Computed values

The (001) surface of SrNdCuS3 in Pnma (ending in Sr over S) was studied in r2SCAN, where its outer atoms move out from slab middle (Sr) equals -0.60 Å. the (111) TaRu3 surface in Pm-3m, No. 221 (outermost layer TaRu3, subsurface TaRu3) was studied in r2SCAN, where its outer atoms move out from slab middle (Ta) equals -0.15 Å and its outer atoms move out from slab middle (Ru) equals -0.06 Å. Within r2SCAN+U, the (100) ScCrF6 surface in Fm-3m, No. 225 (outermost layer F, subsurface ScCrF4) is found to have an outer atoms move out from slab middle (F) of 0.01 Å. Within r2SCAN, the (100) V6Ni16Si7 surface in Fm-3m, No. 225 (outermost layer half a layer of Si, subsurface V) is found to have an outer atoms move out from slab middle (Si) of -0.34 Å. the (10-10) wurtzite CdS surface in P6_3mc, No. 186 (outermost layer CdS, subsurface CdS) was studied in r2SCAN+rVV10, where its outer atoms move out from slab middle (Cd) equals -0.57 Å and its outer atoms move out from slab middle (S) equals 0.19 Å. the (111) TiCr2 surface in Fd-3m, No. 227 (outermost layer half a layer of Cr, subsurface Ti) was studied in r2SCAN, where its outer atoms move out from slab middle (Cr) equals -0.29 Å. the (111) K2HfF6 surface in Fm-3m, No. 225 (outermost layer KF3, subsurface Hf) was studied in r2SCAN, where its outer atoms move out from slab middle (F) equals -0.06 Å and its outer atoms move out from slab middle (K) equals -0.33 Å. Within r2SCAN+rVV10, the (101) stannite Cu2HgSiTe4 surface in I-42m, No. 121 (outermost layer half a layer of Hg, subsurface Te) is found to have an outer atoms move out from slab middle (Hg) of -1.16 Å.